Crystal	Space group	Theory	Remark	Onset of direct absorption at 1 per μm [eV]	Calculated onset above band gap [eV]	Onset of direct absorption at 10 per μm [eV]	Direct absorption at 589 nm [per μm]	Efficiency of an ideal solar cell 0.5 μm thick by direct absorption [%]
Rb2SOF4	No. 63	r2SCAN shifted to the HSE06 gap	-	6.60	0.12	6.65	0.00	0.0
BaGa(BO3)F2	No. 176	r2SCAN shifted to the HSE06 gap	-	7.71	0.49	8.42	0.00	0.0
KMgAlF6	Imma	r2SCAN shifted to the HSE06 gap	-	9.13	0.41	10.04	0.00	0.0
C16H16ClMnN2O3	No. 4	r2SCAN+rVV10 shifted to the HSE06 gap	-	3.04	0.00	4.19	0.00	1.8
CoFe5(PO4)6	No. 146	r2SCAN+U shifted to the HSE06 gap	-	2.99	0.05	3.11	0.00	4.6
FeAlF6	No. 163	r2SCAN+U shifted to the HSE06 gap	-	5.56	0.01	5.69	0.00	0.0
Rb3TiF7	No. 127	r2SCAN shifted to the HSE06 gap	-	5.34	0.05	7.42	0.00	0.0
brownmillerite Sr2MnAlO5	-	r2SCAN+U shifted to the HSE06 gap	-	3.08	0.22	3.68	0.00	3.5
SrCuV2O7	No. 62	r2SCAN shifted to the HSE06 gap	-	4.02	0.40	5.22	0.00	0.0
Na2GaVF8	No. 65	r2SCAN+U shifted to the HSE06 gap	-	6.93	3.30	7.20	0.00	0.0
Na7PaS6	No. 146	r2SCAN shifted to the HSE06 gap	-	3.61	0.26	3.66	0.00	1.1
Ag5AlCl8	No. 119	r2SCAN+rVV10 shifted to the HSE06 gap	-	3.28	0.09	4.31	0.00	2.1
BaSr2In6O12	No. 174	r2SCAN shifted to the HSE06 gap	-	3.80	0.34	4.49	0.00	0.5
SrPbBr4	C2/m	r2SCAN shifted to the HSE06 gap + spin-orbit coupling	-	3.47	0.08	3.88	0.00	1.3
Cs2RbMg2Br7	I4/mmm	r2SCAN+rVV10 shifted to the HSE06 gap	-	4.84	0.34	6.18	0.00	0.0
BiAlTeO6	No. 163	r2SCAN shifted to the HSE06 gap + spin-orbit coupling	-	3.59	0.24	3.99	0.00	0.8
C26H34Br4Ru2	No. 2	r2SCAN+rVV10 shifted to the HSE06 gap	-	3.48	0.09	3.89	0.00	1.3
Fr3MnBr5	No. 140	r2SCAN+U+rVV10 shifted to the HSE06 gap	-	4.77	0.15	5.94	0.00	0.0
Ag2PdP2O7	No. 15	r2SCAN shifted to the HSE06 gap	-	3.34	0.20	3.73	0.00	1.9
K2MgSnO4	No. 82	r2SCAN shifted to the HSE06 gap	-	4.44	0.02	4.91	0.00	0.0
C10H9ClCuN2O5	No. 12	r2SCAN+rVV10 shifted to the HSE06 gap	-	4.36	0.92	4.77	0.00	0.1
Cs3NdMo3O12	No. 62	r2SCAN shifted to the HSE06 gap	4f levels left out	5.42	0.15	5.89	0.00	0.0
CaY2SnO6	No. 146	r2SCAN shifted to the HSE06 gap	-	5.49	0.21	5.99	0.00	0.0
TlCaO2Br	No. 11	r2SCAN shifted to the HSE06 gap	-	3.35	0.54	3.81	0.00	1.6
Er2NCl3	No. 12	r2SCAN+rVV10 shifted to the HSE06 gap	4f levels left out	3.86	0.80	4.64	0.00	0.1
K3TlAc2O6	No. 12	r2SCAN shifted to the HSE06 gap	-	3.36	0.55	3.64	0.00	1.7
RbHCl2	No. 166	r2SCAN+rVV10 shifted to the HSE06 gap	-	6.63	0.08	7.90	0.00	0.0
graftonite-type Mn3(PO4)2	-	r2SCAN+U shifted to the HSE06 gap	-	5.53	1.25	6.94	0.00	0.0
Mg3SeO6	R-3	r2SCAN shifted to the HSE06 gap	-	5.10	0.49	5.64	0.00	0.0
Cs2KBi2Br9	No. 164	r2SCAN+rVV10 shifted to the HSE06 gap	-	3.20	0.09	3.49	0.00	2.7
LaLuO3	No. 148	r2SCAN shifted to the HSE06 gap	-	5.82	0.45	6.11	0.00	0.0
HoWO4Br	No. 2	r2SCAN shifted to the HSE06 gap	4f levels left out	4.61	0.90	5.18	0.00	0.0